PbNa₂GeCl₆ (space group R3) / GGA-PBEsol / orientationally averaged effective hole mass (harmonic average): 0.663 m_0 / GH: 6.27 GPa / Hill Young's modulus EH: 16.98 GPa / elastic tensor component C11: 25.67 GPa / elastic tensor component C12: 16.25 GPa / elastic tensor component C13: 15.82 GPa
ordered In₀.₅Ga₀.₅S₀.₂₅Se₀.₇₅ (space group Pm), 2D slab, 2 layers thick / r2SCAN+D3(BJ) / orientationally averaged effective hole mass (harmonic average): 3.086 m_0
ordered Al₀.₂₅Ga₀.₇₅Te₀.₂₅Se₀.₂₅S₀.₅ (space group Cm) / rev-vdW-DF2 / orientationally averaged effective hole mass (harmonic average): 0.454 m_0 / median of the optical transition energies: 4.456 eV / enthalpy of mixing ΔH_mix from the Cm end members Ga₄TeSeS₂ and Al₄TeSeS₂: -26.14 meV atom⁻¹
CuKSiC (space group P4mm) / r2SCAN meta-GGA / orientationally averaged effective hole mass (harmonic average): 0.799 m_0 / enthalpy of mixing ΔH_mix from the P4/mmm end members KCuC₂ and KCuSi₂: 227.6 meV atom⁻¹